harmonic transition-state theory on optB88-vdW//rev-vdW-DF2 gives CH2CHCHCH2(ads) → CH2CHCHCH(ads) + H(ads) on Si-terminated C54-phase TiSi2(111) (remark: the same calculation in rev-vdW-DF2 missed its lab check on barriers; the surface itself rearranges) a base-10 logarithm of the per-site reverse rate constant in s⁻¹ at 300 °C and unit coverages of 5.4.
harmonic transition-state theory on optB88-vdW//rev-vdW-DF2 predicts that loss of the cyclo-CCHCHCHCH ligand from Ru(cyclo-CCHCHCHCH)(C2H5)(CO)2* to the Ru(0001) surface, leaving Ru(C2H5)(CO)2* (remark: the same calculation in rev-vdW-DF2 missed its lab check on barriers) has a base-10 logarithm of the per-site reverse rate constant in s⁻¹ at 300 °C and unit coverages of 6.6.